Computed values

We ran HSE on normal O site near the interface of an amorphous HfO2 film on amorphous InGaZn4O7 (4.0 Å into the amorphous InGaZn4O7 from interface 2, total charge +1, reaction: O-H → H on another O, sought towards the channel's middle) (remark: one path at one site in one model; not checked against measurements) and found that its barrier for the forward reaction is 0.36 eV, its reverse energy barrier is 0.18 eV and its reaction energy (negative = exothermic) is 0.18 eV.
When C2H2(ads) → 2 CH(ads) on Rh(111) with 15.9 preadsorbed Si atoms per nm² (cell cross-section 1.01 nm^2) is calculated with rev-vdW-DF2 (remark: not checked against measurements), the reaction energy relative to isolated adsorbed species, without coadsorbate interactions is -0.41 eV.